Simulation summary

* α-TeO2 (P41212), Ba on Te's site: DD-RSH-CAM distance from the Ba atom to its nearest neighbour, O (charge 0) 2.51 Å, displacement of the Ba atom from the lattice site (charge 0) 0.67 Å, distance from the Ba atom to its nearest neighbour, O (charge -2) 2.52 Å, displacement of the Ba atom from the lattice site (charge -2) 0.67 Å